CuTiO3 (Imm2), (310) surface / r2SCAN+U / surface energy σ: 1.19 J m⁻²
Co3MnTaSc (21-31) surface (R3m, no. 160) / r²SCAN / surface energy σ: 2.42 J m⁻²
GeAs (germanium arsenide) (C2/m, no. 12), (20-1) facet / r²SCAN / surface energy σ: 0.05 J m⁻²
Th6MgSr6F30 (02-21) surface (R-3, no. 148) / r2SCAN+rVV10 (remark: may be polar) / surface energy σ: 0.72 J m⁻²
HgCd3TeSe3 (R3m), (01-12) surface / r2SCAN+rVV10 / surface energy σ: 0.38 J m⁻²
ZrP2 (zirconium diphosphide) (C2/m, no. 12), (20-3) facet / r²SCAN / surface energy σ: 1.00 J m⁻²
CaAu3Al7 (R-3c), (10-11) surface / r²SCAN / surface energy σ: 1.21 J m⁻²
Zn3CuMg2 (311) surface (P4332, no. 212) / r²SCAN / surface energy σ: 1.17 J m⁻²
Ti2Mn2F15 (100) surface (C2, no. 5) / r2SCAN+U+rVV10 / surface energy σ: 0.38 J m⁻²
BiNbO5 (P-1), (100) surface / r²SCAN / surface energy σ: 0.74 J m⁻²
PuS2 (P-3m1), (0001) surface / r2SCAN+rVV10 / surface energy σ: 0.13 J m⁻²
HfZrO4 (P21), (10-1) surface / r²SCAN (remark: perhaps lowered by a distortion) / surface energy σ: 1.48 J m⁻²
ordered Mg0.8Cd0.2Te (211) surface (I-4, no. 82) / r2SCAN+rVV10 / surface energy σ: 0.59 J m⁻²
Ru4Ag4O13 (01-12) surface (R-3m, no. 166) / r²SCAN / surface energy σ: 0.90 J m⁻²
famatinite Cu3SbS4 (I-42m), (111) surface / r2SCAN+rVV10 / surface energy σ: 0.50 J m⁻²
calcium-ferrite-type CaGa2O4 (001) surface / r²SCAN / surface energy σ: 1.31 J m⁻²
Ru6V3Ta (100) surface (P21/m, no. 11) / r²SCAN / surface energy σ: 2.85 J m⁻²
Cs3AlO3 (C2/m), (11-1) surface / r²SCAN / surface energy σ: 0.21 J m⁻²
MgLi2Cl4 (010) surface (Cmmm, no. 65) / r2SCAN+rVV10 / surface energy σ: 0.32 J m⁻²
AlNaSe2 (100) surface (I4/mcm, no. 140) / r²SCAN / surface energy σ: 0.19 J m⁻²
AlRe4Ta3 (213) surface (I4/mmm, no. 139) / r²SCAN / surface energy σ: 3.47 J m⁻²
Hf2C (R-3m), (0001) surface / r²SCAN / surface energy σ: 1.85 J m⁻²
Al4Au3Zr2 (021) surface (Cmce, no. 64) / r²SCAN / surface energy σ: 1.59 J m⁻²
TiZr2HfSi6Se2 (001) surface (Pmma, no. 51) / r²SCAN / surface energy σ: 0.14 J m⁻²
CrVO4-type vanadium(III) phosphate (010) surface (Cmcm, no. 63), different surface termination / r²SCAN / surface energy σ: 1.97 J m⁻²
CoRuGa2 (Fm-3m), (210) surface / r²SCAN / surface energy σ: 1.99 J m⁻²
W2CdCa11O12F12 (010) surface (P1, no. 1) / r2SCAN+rVV10 / surface energy σ: 0.94 J m⁻²
MnCoAs2 (P-3m1), (01-12) surface / r²SCAN / surface energy σ: 1.06 J m⁻²
Ga4Ca (101) surface (I4/mmm, no. 139) / r²SCAN / surface energy σ: 0.73 J m⁻²
ZnCu16NiGe6 (10-1) surface (Pm, no. 6), spin polarization neglected / r²SCAN / surface energy σ: 1.10 J m⁻²
Al2K2Sb2O9 (10-12) surface (P-3c1, no. 165) / r²SCAN / surface energy σ: 0.56 J m⁻²
Zn23AgO24 (201) surface (C2/m, no. 12) / r²SCAN / surface energy σ: 0.89 J m⁻²